{"compound": "rhombohedral Ca2Pd3Sn2", "space_group": "R3m", "method": "r2SCAN", "wavelength (dip in reflectance) [nm]": 630, "reflectance (dip in reflectance) [%]": 38}
{"compound": "tetragonal Sr2MgRh3Zn4", "space_group": "P-4m2", "method": "r2SCAN", "wavelength (dip in reflectance) [nm]": 440, "reflectance (dip in reflectance) [%]": 52}
{"compound": "La2RhGa3", "space_group": "Fmmm", "method": "r2SCAN", "wavelength (dip in reflectance) [nm]": 550, "reflectance (dip in reflectance) [%]": 42}
{"compound": "LaGaSi2", "space_group": "P-3m1", "method": "r2SCAN", "wavelength (dip in reflectance) [nm]": 500, "reflectance (dip in reflectance) [%]": 46}
{"compound": "TiPd4Sn", "space_group": "C2/m", "method": "r2SCAN", "wavelength (dip in reflectance) [nm]": 650, "reflectance (dip in reflectance) [%]": 53}
{"compound": "monoclinic Cu2SBr2", "space_group": "C2/m", "method": "r2SCAN", "wavelength (dip in reflectance) [nm]": 720, "reflectance (dip in reflectance) [%]": 9}
{"compound": "tetragonal TiIrPdGa", "space_group": "I-4m2", "method": "r2SCAN", "wavelength (dip in reflectance) [nm]": 540, "reflectance (dip in reflectance) [%]": 50}
{"compound": "GaCr2O6", "space_group": "P42/mnm", "method": "r²SCAN+U", "wavelength (dip in reflectance) [nm]": 550, "reflectance (dip in reflectance) [%]": 8}
{"compound": "CaAu2Bi2", "space_group": "P21/m", "method": "r²SCAN+rVV10", "wavelength (dip in reflectance) [nm]": 490, "reflectance (dip in reflectance) [%]": 55}
{"compound": "monoclinic CrCl2F4", "space_group": "C2/m", "method": "r²SCAN+rVV10", "wavelength (dip in reflectance) [nm]": 520, "reflectance (dip in reflectance) [%]": 11}
{"compound": "tetragonal Pd2TeO6", "space_group": "P42/mnm", "method": "r2SCAN", "wavelength (dip in reflectance) [nm]": 540, "reflectance (dip in reflectance) [%]": 22}
{"compound": "rhombohedral Sc4NiCu2Ag", "space_group": "R-3m", "method": "r2SCAN", "wavelength (dip in reflectance) [nm]": 490, "reflectance (dip in reflectance) [%]": 31}
{"compound": "orthorhombic CaLa2Bi3", "space_group": "Immm", "method": "r²SCAN+rVV10", "wavelength (dip in reflectance) [nm]": 610, "reflectance (dip in reflectance) [%]": 31}
{"compound": "tetragonal Ho2Pd2Pb", "space_group": "P4/mbm", "method": "r2SCAN", "wavelength (dip in reflectance) [nm]": 540, "reflectance (dip in reflectance) [%]": 49}
{"compound": "monoclinic Ca3YZr2As6", "space_group": "C2/m", "method": "r2SCAN", "wavelength (dip in reflectance) [nm]": 450, "reflectance (dip in reflectance) [%]": 27}
{"compound": "tetragonal Mg3AgAu2", "space_group": "P4/mmm", "method": "r2SCAN", "wavelength (dip in reflectance) [nm]": 740, "reflectance (dip in reflectance) [%]": 76}